First-principles data

compound & space group & theory & smallest splitting between the lowest and next conduction bands near the conduction band minimum [eV] & effective electron mass m$_{n}$* in the direction of lowest mass [mₑ] & heaviest principal electron mass [mₑ] & splitting between the spin-up and spin-down conduction band minima [eV] & CB to CB+1 separation ΔE at the CBM k-point [eV] & smallest separation ΔE$_{min}$ to the next band for near-edge hole states [eV] \\
\hline
Na$_{2}$GeSe$_{3}$ & P2$_{1}$/c, No. 14 & r²SCAN+rVV10 & 0.25 & 0.35 & 0.60 & 0.00 & 0.40 & 0.09 \\
As2S5 & Fdd2 & r²SCAN+rVV10 & 0.09 & 0.47 & 2.48 & 0.00 & 0.45 & 0.02 \\
BN & P6$_{3}$mc, No. 186 & r²SCAN+rVV10 & 0.32 & 0.49 & 0.52 & 0.00 & 0.39 & 0.00 \\
CaMgS$_{2}$ & P3m1, No. 156 & r²SCAN+rVV10 & 1.62 & 0.39 & 1.10 & 0.00 & 1.71 & 0.00 \\
LiZnBeAlSe$_{4}$ & Pc, No. 7 & r²SCAN+rVV10 & 0.46 & 0.19 & 0.32 & 0.00 & 0.59 & 0.01 \\